* clean copper (111) surface, full inhibitor layer of trimethylamine (bound by NMe3 → C3H8N* + ½ H2), 1.48 nm² cell, 2.7 molecules per nm²: r2SCAN+rVV10 (remark: the full layer is unfavourable at 200 °C and 100 Pa; this layer may not form) maximum opening diameter after the weakest-bound molecule is lost 5.8 Å, θ_vdW 0.75, largest opening diameter 2.1 Å, mean z_top of the molecules above the surface 4.0 Å
* bare Si(100) p(2×2) surface with tilted dimers, C atom (bonded to 3 H and O; one of 4 alike) of intact adsorbed Ti(OMe)4, coverage 0.85 per nm²: HSE06 ΔSCF on r2SCAN+rVV10 geometries (remark: not checked against measurements; less sure, as electrons probably drifted into a level that the hole pulls down) core-level C 1s binding-energy shift (relative to C bonded to 3 H and O in gaseous Ti(OMe)4) -0.08 eV
* a-Si3N4 with an areal density of 4.3 per nm² for NH2 and 4.3 per nm² for NH, reaction N-H* + Hf(NMe2)4 → N-Hf(NMe2)3* + HNMe2 (Hf(NMe2)4 = tetrakis(dimethylamido)hafnium) at a full inhibitor layer of trichloro(propyl)silane (bound by Si(nPr)Cl3 + H* → SiC3H7Cl2* + HCl; 2.6 per nm²), 1.16 nm² cell: ωB97M-V//r2SCAN+rVV10 (remark: not checked against measurements; an unconfirmed saddle; its edge-sharing tetrahedra may be unusually reactive; one patch of a glass that a learned potential made; the slab has a lower form) ETS relative to the separated reactants 1.60 eV, ΔE‡ (from the adsorbed state) 2.54 eV, ΔETS, inhibited minus uninhibited surface, each at its best site 2.59 eV
* As dangling bond (back-bonded to two Ga and one Al) near the Al2O3/As-terminated GaAs(001) interface, 1.0 Å into the GaAs from interface 2, the lower As-terminated (001) face of GaAs against Al2O3, total charge 0, reaction: As• + H2O → As-OH + H: HISS (remark: one path at one site in one model; the released atom ends up bonded, not free; an end point may not be fully relaxed; the end is hardly a minimum; more than one step, with one saddle converged; the products have a lower arrangement; not checked against measurements) reverse reaction barrier 0.05 eV
* an isolated pair of neutral P and I atoms, lowest electronic state found: scalar-relativistic r2SCAN highest occupied orbital eigenvalue εH at 0.25 Å -2.81 eV, highest occupied orbital eigenvalue εH at 0.3 Å -2.90 eV, highest occupied orbital eigenvalue εH at 0.35 Å -2.14 eV, highest occupied orbital eigenvalue εH at 0.4 Å -1.29 eV, highest occupied orbital eigenvalue εH at 0.45 Å -2.13 eV, highest occupied orbital eigenvalue εH at 0.5 Å -3.15 eV
* a-InGaZnO (In:Ga:Zn = 4:2:3), Zn atom (bonded to 4 O at 1.91 to 2.08 Å), defect-free, quenched sample 5: LAK on r2SCAN geometries (remark: such values missed their lab check; a learned potential made the glass) nuclear quadrupole coupling constant C_Q of ⁶⁷Zn -19.5 MHz
* gas-phase reaction In(Me-amd) + H2O → In(OH) + HMe-amd, Me-amd: N,N'-dimethylacetamidinato: transition-state theory on ωB97M-V//PBE0-D3(BJ) (remark: not checked against measurements; the saddle lies below the separated products; the reactants first form a complex; the barrier from the reactants' complex may be much higher) lg(k′/s⁻¹) at 200 °C and 100 Pa coreactant partial pressure, pseudo-first-order 4.1, lg(k′/s⁻¹) at 300 °C and 100 Pa coreactant partial pressure, pseudo-first-order 3.8, lg(k′/s⁻¹) at 400 °C and 100 Pa coreactant partial pressure, pseudo-first-order 3.5
* vacancy of S beside a vacancy of S in the same plane in free-standing monolayer WSSe (Janus 2H): HSE06 (remark: not checked against measurements) E_f (q = 0) vs. α-S 6.62 eV
* Ge(110):H (1 H per top Ge), etch step (*Ge)(*GeH)2GeH + H2O(g) + H2O(g) → (*Ge)(*GeH)2Ge(OH) + H2(g) + H2O(g) (H2O replacing H, with a second H2O as the proton's relay), 1.36 nm² cell: r2SCAN+rVV10 (remark: not checked against measurements) co-adsorption energy of the two reactant molecules (negative if bound) -0.53 eV, ΣE(isolated products) − ΣE(isolated reactants) -0.05 eV, energy of the adsorbed products relative to the separated reactants -0.47 eV, energy required to desorb both gaseous products 0.41 eV
* unimolecular decomposition of WHF2(g) to WF2(g) and H(g): ωB97M-V//ωB97X-D3(BJ) (remark: not checked against measurements; a ground state's spin is unsure) dissociation energy at 0 K 2.41 eV
* BN (F-43m), Si substitutional on N (Si(N)), charge -1, no free-carrier scattering, 1e20 defects/cm³: HSE06 (partly with r2SCAN force constants) + T-matrix and Boltzmann transport (remark: the same calculation in r2SCAN missed its lab check on dopants that give free carriers; the defect's scattering is probably a little low) lattice thermal conductivity κL at 300 K including only the force-constant perturbation of the defect 627 W m⁻¹ K⁻¹
* decomposition of adsorbed CC(O)CC(C)O to adsorbed CC(C)O and adsorbed CCO on the Mo(321) surface: RPBE//rev-vdW-DF2 (remark: not checked against measurements) reaction energy relative to isolated adsorbed species, without coadsorbate interactions -0.25 eV